Formula  Case  Method  Remark  Result
clean Cu(111) surface  reaction Cu-[C4H11Si]* + HfCl4 → Cu-HfCl3* + [C4H11Si]Cl at a full inhibitor layer of butylsilane (bound by SiH3(nBu) → SiC4H11* + ½ H2; 6.1 per nm²), less one molecule per cell,, surface cell area 1.48 nm², p = 10 Pa  transition-state theory on r2SCAN+rVV10  not checked against measurements; from a constrained structure, not a true saddle; with estimated vibrations  Arrhenius activation energy referenced to the adsorbed state at 250 °C 2.34 eV; log10(ν / s⁻¹) of the reaction out of the adsorbed state at 250 °C 12.7; log10 of the forward rate constant from the adsorbed state (s⁻¹) at 250 °C -9.8; log10 kr (reverse reaction, kr in s⁻¹) at 250 °C 10.1; log10 of the reactive sticking coefficient at 250 °C -22.8
wurtzite CoO(0001) with 5.7 bridging OH per nm² (a model of cobalt's native oxide), carrying the product of Mo(CO)6 → Mo(CO)5* + CO  reaction Mo(CO)5* + H2 → Mo(CO)4(H2)* + CO, surface cell area 1.40 nm², p = 10 Pa  transition-state theory on rev-vdW-DF2//r2SCAN+rVV10  not checked against measurements; a lower path may exist; the ligand could probably leave far faster unaided; this method nearly closes the oxide's gap  Arrhenius activation energy referenced to the adsorbed state at 250 °C 0.49 eV; log10 of the forward rate constant from the adsorbed state (s⁻¹) at 250 °C 8.0; log10 kr (reverse reaction, kr in s⁻¹) at 250 °C 12.5; log10 of the reactive sticking coefficient at 250 °C -9.6
clean W(110) surface  reaction Hf(NO3)4 → HfN4O12* (with its ring open) at a full inhibitor layer of acetic acid (bound by AcOH → C2H3O2* + ½ H2; 7.4 per nm²), surface cell area 1.48 nm², p = 10 Pa  transition-state theory on optB88-vdW//r2SCAN+rVV10  not checked against measurements; from a constrained structure, not a true saddle; its electronic state is in doubt; other bonds change too; the adsorbed precursor is ionized, so this holds only at about one per cell; the inhibitors move aside, over an unknown barrier; the top may be a constrained point on the way into the layer; with estimated vibrations  Arrhenius activation energy referenced to the adsorbed state at 250 °C 1.66 eV; log10 of the forward rate constant from the adsorbed state (s⁻¹) at 250 °C -4.8
amorphous Al2O3 surface bearing 7.2 OH groups per nm²  reaction O-[C6H12BO2]* + MoCl5 → O-MoCl4* + [C6H12BO2]Cl at a full inhibitor layer of pinacolborane (bound by HBpin + H* → BC6H12O2* + H2; 2.7 per nm²), less one molecule per cell,, surface cell area 1.11 nm², p = 10 Pa  transition-state theory on rev-vdW-DF2//r2SCAN+rVV10  not checked against measurements; an unconfirmed saddle; one patch of a glass that a learned potential made; the slab has a lower form; with estimated vibrations  Arrhenius activation energy referenced to the adsorbed state at 400 °C 1.01 eV; log10 of the forward rate constant from the adsorbed state (s⁻¹) at 400 °C 6.5; log10 kr (reverse reaction, kr in s⁻¹) at 400 °C 10.3; log10 of the reactive sticking coefficient at 400 °C -4.9
amorphous HfO2 with 6.7 OH per nm²  reaction MoOCl4 → MoOCl3* + Cl*, 1.19 nm² cell, gas at 10 Pa  transition-state theory on HSE06-D3(BJ)//r2SCAN+rVV10  r2SCAN+rVV10 missed its lab check on sticking probabilities; a lower path may exist; a proton moves first, over the path's highest saddle; includes a rearrangement of the surface; one patch of a glass that a learned potential made; other bonds change too  Arrhenius activation energy referenced to the adsorbed state at 250 °C 0.23 eV; log10 of the forward rate constant from the adsorbed state (s⁻¹) at 250 °C 9.8
Ge(100)-(2×1), with one H on each dimer atom  reaction Ge-H* + B2H6 → Ge-B2H5* + H2, 1.28 nm² cell, gas at 10 Pa  transition-state theory on rev-vdW-DF2//r2SCAN+rVV10  this method missed its lab check on sticking probabilities; a higher saddle may lie on the way; other bonds change too; the saddle may be that of another motion  Arrhenius activation energy referenced to the adsorbed state at 250 °C 1.22 eV; log10 of the forward rate constant from the adsorbed state (s⁻¹) at 250 °C -0.1; log10 kr (reverse reaction, kr in s⁻¹) at 250 °C -1.8; log10 of the reactive sticking coefficient at 250 °C -13.6
clean Ru(0001) surface  reaction RuO4 → RuO3* + O* at a full inhibitor layer of octylphosphonic acid (bound by OctPO3H2 → PC8H18O3* + ½ H2; 5.7 per nm²), less one molecule per cell,, surface cell area 1.57 nm², p = 10 Pa  transition-state theory on optB88-vdW//r2SCAN+rVV10  not checked against measurements; a structure isn't fully relaxed; from a constrained structure, not a true saddle; other bonds change too; the adsorbed precursor is ionized, so this holds only at about one per cell; the reference layer relaxed to a lower form; the top may be a constrained point on the way into the layer; with estimated vibrations  Arrhenius activation energy referenced to the adsorbed state at 250 °C 0.48 eV; log10 of the forward rate constant from the adsorbed state (s⁻¹) at 250 °C 7.4
amorphous SiO2 surface bearing 4.1 OH groups per nm²  reaction O-H* + TiI4 → O-TiI3* + HI at a full inhibitor layer of (dimethylamino)trimethylsilane (bound by SiMe3(NMe2) + H* → SiC3H9* + C2H7N; 2.8 per nm²), less one molecule per cell,, surface cell area 1.45 nm², p = 10 Pa  transition-state theory on optB88-vdW//r2SCAN+rVV10  not checked against measurements; one patch of a glass that a learned potential made; the slab has a lower form; with estimated vibrations  Arrhenius activation energy referenced to the adsorbed state at 400 °C 0.77 eV; log10 of the forward rate constant from the adsorbed state (s⁻¹) at 400 °C 7.1; log10 kr (reverse reaction, kr in s⁻¹) at 400 °C 9.7; log10 of the reactive sticking coefficient at 400 °C -5.6
bare Mo(110)  reaction [C4H9S]* + InCp → C5H5* + [C4H9S]In (InCp = (cyclopentadienyl)indium) at a full inhibitor layer of butanethiol (bound by BuSH → C4H9S* + ½ H2; 5.9 per nm²), 1.54 nm² cell, gas at 10 Pa  transition-state theory on rev-vdW-DF2//r2SCAN+rVV10  not checked against measurements; a higher saddle may lie on the way; an unconfirmed saddle; with estimated vibrations  Arrhenius activation energy referenced to the adsorbed state at 250 °C 2.29 eV; log10 of the forward rate constant from the adsorbed state (s⁻¹) at 250 °C -10.3; log10 of the reactive sticking coefficient at 250 °C -25.1
clean Co(0001) surface  reaction HfCl4 → HfCl3* + Cl* at a full inhibitor layer of butylphosphonic acid (bound by BuPO3H2 → PC4H10O3* + ½ H2; 5.4 per nm²), less one molecule per cell,, surface cell area 1.47 nm², p = 10 Pa  transition-state theory on optB88-vdW//r2SCAN+rVV10  not checked against measurements; from a constrained structure, not a true saddle; the inhibitors move aside, over an unknown barrier; the top may be a constrained point on the way into the layer; with estimated vibrations  Arrhenius activation energy referenced to the adsorbed state at 250 °C 0.37 eV; log10 of the forward rate constant from the adsorbed state (s⁻¹) at 250 °C 8.9; log10 kr (reverse reaction, kr in s⁻¹) at 250 °C 9.5; lg(rf / s⁻¹) per site, reverse reaction excluded, T = 250 °C 2.5
bare TiN(100)  reaction Co(CO)3(NO) → O* + C3CoNO3* at a full inhibitor layer of aniline (bound by aniline → C6H6N* + ½ H2; 4.5 per nm²), less one molecule per cell,, 1.78 nm² cell, gas at 10 Pa  transition-state theory on rev-vdW-DF2//r2SCAN+rVV10  not checked against measurements; from a constrained structure, not a true saddle; the top may be a constrained point on the way into the layer; with estimated vibrations  Arrhenius activation energy referenced to the adsorbed state at 250 °C 0.15 eV; log10 of the forward rate constant from the adsorbed state (s⁻¹) at 250 °C 9.6; log10 kr (reverse reaction, kr in s⁻¹) at 250 °C 2.9; log10 of the reactive sticking coefficient at 250 °C -7.7
H/Si0.5Ge0.5(100)-(2×1) (two H per dimer, one on each atom)  reaction Ge-H* + B2H6 → Ge-B2H5* + H2, surface cell area 1.22 nm², p = 10 Pa  transition-state theory on HSE06-D3(BJ)//r2SCAN+rVV10  r2SCAN+rVV10 missed its lab check on sticking probabilities; one random arrangement of the alloy; other bonds change too  Arrhenius activation energy referenced to the adsorbed state at 250 °C 1.20 eV; log10 of the forward rate constant from the adsorbed state (s⁻¹) at 250 °C 0.5; log10 kr (reverse reaction, kr in s⁻¹) at 250 °C -0.7; log10 of the reactive sticking coefficient at 250 °C -12.2
clean Pt(111) surface  reaction Hf(NMe2)4 → C8H23HfN4* + H* (by C-H scission; Hf(NMe2)4 = tetrakis(dimethylamido)hafnium) at a full inhibitor layer of butanal (bound by butanal → C4H7O* + ½ H2; 5.4 per nm²), less one molecule per cell,, surface cell area 1.67 nm², p = 10 Pa  transition-state theory on r2SCAN+rVV10  not checked against measurements; the reference layer relaxed to a lower form; with estimated vibrations  Arrhenius activation energy referenced to the adsorbed state at 250 °C 0.77 eV; log10(ν / s⁻¹) of the reaction out of the adsorbed state at 250 °C 9.2; log10 of the forward rate constant from the adsorbed state (s⁻¹) at 250 °C 1.8; log10 of the reactive sticking coefficient at 250 °C -10.7
Mo native oxide, modeled as a-MoO3 with 4.1 OH/nm²  reaction O-H* + HfCl4 → O-HfCl3* + HCl at a full inhibitor layer of bis(dimethylamino)dimethylsilane (bound by SiMe2(NMe2)2 + H* → SiC4H12N* + C2H7N; 2.0 per nm²), less one molecule per cell,, surface cell area 1.46 nm², p = 10 Pa  transition-state theory on r2SCAN+rVV10  not checked against measurements; an unconfirmed saddle; one patch of a glass that a learned potential made; with estimated vibrations  Arrhenius activation energy referenced to the adsorbed state at 250 °C 0.46 eV; log10(ν / s⁻¹) of the reaction out of the adsorbed state at 250 °C 13.1; log10 of the forward rate constant from the adsorbed state (s⁻¹) at 250 °C 8.6; log10 kr (reverse reaction, kr in s⁻¹) at 250 °C 12.2; log10 of the reactive sticking coefficient at 250 °C 0.0
Cl/NH-terminated β-Si3N4(0001) (6.0 Cl nm⁻², 6.0 NH nm⁻²)  reaction MoF6 → MoF5(Cl)* + F* (in which the surface's Si-Cl bond parts, with what it took from the surface in brackets), surface cell area 1.50 nm², p = 10 Pa  transition-state theory on rev-vdW-DF2//r2SCAN+rVV10  this method missed its lab check on sticking probabilities  Arrhenius activation energy referenced to the adsorbed state at 250 °C 1.74 eV; log10 of the forward rate constant from the adsorbed state (s⁻¹) at 250 °C -5.9; log10 of the reactive sticking coefficient at 250 °C -20.3
amorphous Ta2O5 at 4.7 OH per nm² with surface O-MoOF3* formed via O-H* + MoOF4 → O-MoOF3* + HF  reaction MoOF3* + H2 → MoHOF2* + HF, surface cell area 1.27 nm², p = 10 Pa  transition-state theory on r2SCAN+rVV10  not checked against measurements; an unconfirmed saddle; one patch of a glass that a learned potential made; the precursor's own reaction is doubtful; the slab has a lower form; with estimated vibrations  Arrhenius activation energy referenced to the adsorbed state at 250 °C 1.24 eV; log10(ν / s⁻¹) of the reaction out of the adsorbed state at 250 °C 11.1; log10 of the forward rate constant from the adsorbed state (s⁻¹) at 250 °C -0.9; log10 of the reactive sticking coefficient at 250 °C -15.3
clean distorted cubic-phase TaN(100)  reaction Hf(NEtMe)4 → Hf(NEtMe)3* + NEtMe* (Hf(NEtMe)4 = tetrakis(ethylmethylamido)hafnium), surface cell area 1.54 nm², p = 10 Pa  transition-state theory on r2SCAN+rVV10  this method missed its lab check on sticking probabilities; a structure isn't fully relaxed; an approximate top, which may be no true saddle; the ideal slab's distortion is peculiar to this cell  Arrhenius activation energy referenced to the adsorbed state at 250 °C 0.39 eV; log10(ν / s⁻¹) of the reaction out of the adsorbed state at 250 °C 12.9; log10 of the forward rate constant from the adsorbed state (s⁻¹) at 250 °C 9.1; log10 kr (reverse reaction, kr in s⁻¹) at 250 °C 3.8; log10 of the reactive sticking coefficient at 250 °C 0.0
hydroxylated monoclinic ZrO2(-111), with 4.5 bridging OH per nm², carrying the product of O-H* + MoO2(acac)2 → O-MoO2(acac)* + Hacac  reaction MoO2(acac)* + H2 → MoHO2* + Hacac, surface cell area 1.33 nm², p = 10 Pa  transition-state theory on rev-vdW-DF2//r2SCAN+rVV10  not checked against measurements  Arrhenius activation energy referenced to the adsorbed state at 250 °C 1.43 eV; log10 of the forward rate constant from the adsorbed state (s⁻¹) at 250 °C -2.2; log10 kr (reverse reaction, kr in s⁻¹) at 250 °C 8.7; Ea for desorption of the gaseous product (Arrhenius, 250 °C) 0.54 eV; log10[k_des(product) (s⁻¹)] at 250 °C 12.5; log10 of the reactive sticking coefficient at 250 °C -15.5